DFT results

Formula, Space group, Functional, Remark, Result
SnPb5Te6, P-31m, PBEsol, -, atomic volume 33.5 Å^3/atom
ordered SnS1.5Se0.5, Ima2, PBEsol, without LO-TO splitting, highest phonon wavenumber at q = 0 (without LO–TO splitting) 307 1/cm